Computed values

Co<sub>5</sub>In<sub>2</sub>Ni (I4/mmm, No. 139)
functional: HSE06
remark: doubtful: it includes the strain energy of another functional's geometry
formation energy: 0.01 eV/atom

GaS<sub>4</sub>Se<sub>2</sub>Ta<sub>4</sub>Te<sub>2</sub> (Imm2, No. 44)
functional: PBEsol
formation energy: -0.83 eV/atom

MgHg3STe3 (Pm)
functional: PBEsol
formation energy: -0.32 eV/atom

Ni2PTe2 (P63/mmc)
functional: HSE06+D3(BJ)
remark: doubtful: it includes the strain energy of another functional's geometry
formation energy: -0.32 eV/atom

Hf2TaIr (P4/mmm)
functional: PBEsol
formation energy: -0.44 eV/atom

CsNa2TaSeS3 (Cm)
functional: r2SCAN
formation energy: -1.39 eV/atom

Ti2TaGe (P4/mmm)
functional: PET-MAD-S 1.6 (machine-learned potential)
formation energy: -0.38 eV/atom

PbSn<sub>4</sub>Te<sub>5</sub> (I4/m, No. 87)
functional: PET-OMat-S (machine-learned potential)
formation energy: -0.32 eV/atom

Sc6RhAs2 (P-62m)
functional: rev-vdW-DF2
remark: doubtful: it includes the strain energy of another functional's geometry
formation energy: -0.89 eV/atom

BrCl<sub>5</sub>Cs<sub>2</sub>Ni (I4mm, No. 107)
functional: LDA
formation energy: -1.41 eV/atom

In<sub>2</sub>Rh (Fm-3m, No. 225)
functional: PBEsol
formation energy: -0.31 eV/atom

MnRu<sub>4</sub>V<sub>5</sub> (P4/mmm, No. 123)
functional: BEEF-vdW
remark: doubtful: it includes the strain energy of another functional's geometry
formation energy: -0.24 eV/atom

cubic La2O3 (Ia-3)
functional: r2SCAN+rVV10
formation energy: -3.72 eV/atom
measured: La2O3 (A-type, P-3m1): formation enthalpy = -1793.7 kJ/mol (298 K)

ordered Sc<sub>0.875</sub>In<sub>0.125</sub>N (P4/mmm, No. 123)
functional: PET-MAD-S 1.6 (machine-learned potential)
formation energy: -1.94 eV/atom

BiSSc<sub>4</sub>Te<sub>2</sub> (Pmmm, No. 47)
functional: PET-OMat-S (machine-learned potential)
formation energy: -1.12 eV/atom

BiRhSr (P2<sub>1</sub>/m, No. 11)
functional: r2SCAN+SOC
formation energy: -0.58 eV/atom